DFT results

## As hopping along O-Ge(for Si⁴⁺)-O at a Si(001)/SiO2 interface, model A (around 28: Si-O-Si 148° and 148°)
HSE06 (VASP, on relaxed structures, arrangements: 3, test path: True) results
E_mig: 0.89 eV

## O hopping along O-Si⁴⁺-O in amorphous SiO2, model D (around 60: Si-O-Si 127° and 130°)
PET-MAD (a learned potential) results
E_mig: 2.10 eV

## Se migration along the Si⁰-Si²⁺-O path at the Si(110)/SiO2 interface (model C, entry 10, Si-Si bond length 2.40 Å, Si-O-Si bond angle 135°)
HSE06 (CP2K, on relaxed structures, arrangements: 3, test path: True) results
E_mig: 1.71 eV

## S hopping along O-Si⁴⁺-S(for O) in amorphous SiO2, model A (around 144: Si-O-Si 174° and 131°)
HSE06 (VASP, on relaxed structures, arrangements: 3, force limit: 0.015, test path: True) results
E_mig: 0.12 eV

## P jump across Si(II)-O-Si(IV) bridge no. 32 (bond angle 157°) in model A of the SiO2/Si(110) interface
HSE06 results
E_mig: 1.20 eV

## boron diffusing along the Si²⁺–O–Si⁴⁺ bridge (across site 21, ∠Si–O–Si = 150°) in Si(001)/SiO2 interface model B with net charge +1
r2SCAN (VASP, on a learned potential's structure, mesh: 2) results
E_mig: 1.24 eV

## Si hopping along O-Si⁴⁺-O at a Si(001)/SiO2 interface, model A (around 17: Si-O-Si 142° and 165°) at -0.8% strain
r2SCAN (VASP, on a learned potential's structure) results
E_mig: 0.91 eV

## H hopping along P(for O)-Si⁴⁺-O in amorphous SiO2, model B (around 31: Si-O-Si 128° and 130°)
HSE06 results
E_mig: 3.07 eV

## K migration along Si³⁺-O-Si⁴⁺ at the Si(111)/SiO2 interface under -2.4% strain (model A, across site 8, Si-O-Si angle 133°)
r2SCAN (CP2K, relaxed, cutoff ry: 1400, force limit: 0.02) results
E_mig: 0.0900 eV

## Ge migration along the O–Si⁴⁺–O path in a-SiO2 (model A, around site 79, Si–O–Si angles 137° and 138°)
HSE06 (VASP, on relaxed structures, arrangements: 3, test path: True) results
E_mig: 1.35 eV

## Se migration along the Ge–Si²⁺–O pathway at the Si(111)/SiO2 interface, with Ge on the Si⁰ site (model C, entry 45, Si–Si bond length 2.42 Å, Si–O–Si angle 139°)
HSE06 (VASP, on relaxed structures, arrangements: 3, spin orbit: False, test path: True) results
E_mig: 3.34 eV

## Sb migration along Si⁴⁺-O-Si⁴⁺ in amorphous SiO2 (model A, across site 1, Si-O-Si angle 119°)
PET-MAD (a learned potential) results
E_mig: 0.25 eV

## site-to-site hopping of carbon along the Si⁰–Si²⁺–O linkage at the SiO2/Si(001) boundary (model A, entry 38, Si–Si bond of 2.34 Å, Si–O–Si bond angle of 143°)
r2SCAN (VASP, relaxed, arrangements: 3, test path: True) results
E_mig: 3.89 eV

## As hopping along Si²⁺-O-Si⁴⁺ at a Si(110)/SiO2 interface, model A (across 32: Si-O-Si 157°)
HSE06 (VASP, on relaxed structures, repeats: 2x1x1, spin orbit: False) results
E_mig: 1.35 eV

## Si hopping along Si⁰-Ge(for Si³⁺)-O at a Si(110)/SiO2 interface, model D (entry 28: Si-Si 2.34 Å, Si-O-Si 139°)
HSE06 (VASP, on relaxed structures, arrangements: 3, test path: True) results
E_mig: 0.88 eV

## nitrogen diffusion jump along Si⁰–Si¹⁺–O in SiO2/Si(111) interface model B (entry 33, d(Si–Si) = 2.39 Å, ∠Si–O–Si = 136°)
PET-MAD (a learned potential) results
E_mig: 4.38 eV

## Na hopping along O-Si⁴⁺-O in amorphous SiO2, model A (around 90: Si-O-Si 141° and 158°)
HSE06 (VASP, on relaxed structures, mesh: 1, repeats: 2x2x1) results
E_mig: 0.85 eV

## Ga hopping along Si⁰-Si³⁺-O at a rough Si(001)/SiO2 interface (entry 1: Si-Si 2.35 Å, Si-O-Si 115°) with charge +1
HSE06 (VASP, on relaxed structures, arrangements: 3, test path: True) results
E_mig: 1.28 eV

## As hopping along Se(for Si⁰)-Si³⁺-O at a Si(110)/SiO2 interface, model B (entry 27: Si-Si 2.42 Å, Si-O-Si 133°) at -1.2% strain
HSE06 results
E_mig: 2.57 eV

## F hopping along Si³⁺-O-Si⁴⁺ at a Si(110)/SiO2 interface, model C (across 5: Si-O-Si 132°) with charge -1
PET-MAD (a learned potential) results
E_mig: 1.59 eV

## Li hopping along O-Si⁴⁺-O at a Si(001)/SiO2 interface, model A (around 30: Si-O-Si 161° and 154°) at +1.0% strain with charge +1
HSE06 (VASP, on relaxed structures, arrangements: 3, test path: True) results
E_mig: 0.94 eV

## C hopping along NH(for O)-Si⁴⁺-NH(for O) at a Si(001)/SiO2 interface, model A (around 4: Si-O-Si 126° and 162°) at -3.0% strain
HSE06 (CP2K, on relaxed structures) results
E_mig: 2.90 eV

## hydrogen diffusion via Si⁰–Si²⁺–O in Si(111)/SiO2 interface model A (entry 8, d(Si–Si) = 2.41 Å, ∠Si–O–Si = 130°) with charge q = +1
HSE06 (VASP, on relaxed structures, arrangements: 3, test path: True) results
E_mig: 2.00 eV

## F jump along Ge-O-Si(III), with Ge replacing another Si(III), across the 137° Si-O-Si linkage no. 13 in the -1 charge state of Si(110)–SiO2 interface model D
HSE06 (VASP, on relaxed structures, arrangements: 3, mesh: 3, test path: True) results
E_mig: 1.80 eV

## P hopping along Si³⁺-NH(for O)-Si⁴⁺ at a rough Si(001)/SiO2 interface (across 5: Si-O-Si 129°)
HSE06 (VASP, on a learned potential's structure, mesh: 2) results
E_mig: 0.23 eV